Calculated properties

Ga2B3P5 (Imm2, orthorhombic) (-2.4% uniaxial strain parallel to [001]) was studied in DFT-PBEsol (remark: doubtful), where its hole mass (harmonic mean over directions) equals 0.274 m_e.
Within DFT-PBE, Ga5PAs4 (R3m) (-1% biaxial strain in the (0001) plane) is found to have a hole mass (harmonic mean over directions) of 0.078 m_e, an energy relative to the unstrained cell of 2.382 meV/atom and a mean in-plane stress, positive in tension of -1.553 GPa.
Within DFT-PBE, Ge2Si (Imm2, orthorhombic) (at a pressure of 2 GPa) is found to have a hole mass (harmonic mean over directions) of 0.108 m_e.
Sn5Ge3O8 (Cm) (at 1.5 GPa) was studied in r²SCAN+rVV10, where its hole mass (harmonic mean over directions) equals 1.129 m_e.
As measured, unstrained Bi2Te3 (R-3m) has a hole mass of 0.2 m_e (300 K). Within PBE+D3(BJ), Bi2Te3 (R-3m) (-2.25% biaxial strain in the (0001) plane, other dimensions held) (remark: doubtful: the gap is so narrow that the bands may be inverted) is found to have a hole mass (harmonic mean over directions) of 0.039 m_e.
A two-dimensional crystal of YTe2I2 was studied in DFT-PBEsol, where its hole mass (harmonic mean over directions) equals 2.588 m_e.
Within PBEsol+U, Ca2TiSnO6 (P4mm, tetragonal) (using the Pb2TiSnO6 cell parameters) (remark: doubtful) is found to have a hole mass (harmonic mean over directions) of 1.605 m_e.
sodium niobium oxide (Pm-3m, cubic) was studied in mBJ (remark: doubtful), where its hole mass (harmonic mean over directions) equals 1.892 m_e.
Within DFT-PBE, LiGeTaO5 (C2/c, monoclinic) (-1.2% uniaxial strain parallel to [010]) (remark: doubtful) is found to have a hole mass (harmonic mean over directions) of 3.711 m_e.
HfZr2S6 (P-3m1, trigonal) was studied in DFT-r2SCAN, where its hole mass (harmonic mean over directions) equals 0.788 m_e.
Within DFT-PBEsol, Cs2Ni3P2I2 (Fmm2) (+0.5% biaxial strain in the (100) plane) (remark: doubtful) is found to have a hole mass (harmonic mean over directions) of 4.180 m_e.
GeTiO3 (Pm-3m) was studied in DFT-PBE (remark: doubtful), where its hole mass (harmonic mean over directions) equals 1.497 m_e.
Cs6OCl4 (R-3c, rhombohedral) (+2% strain along the [0001] axis, no transverse cell relaxation) was studied in DFT-r2SCAN (remark: doubtful), where its hole mass (harmonic mean over directions) equals 6.772 m_e.
Within AM05, Sc3Ga2AlN6 (Cm) (+0.8% biaxial strain in the (100) plane) is found to have a hole mass (harmonic mean over directions) of 0.792 m_e.
aluminium niobate (P-4m2, tetragonal) was studied in revPBE (remark: doubtful), where its hole mass (harmonic mean over directions) equals 1.069 m_e.
Within DFT-PBEsol, a sheet of HfTiS6 (+2% biaxial strain in its plane) is found to have a hole mass (harmonic mean over directions) of 0.483 m_e, an energy relative to the unstrained cell of 6.231 meV/atom and a mean in-plane stress, positive in tension of 2.483 N/m.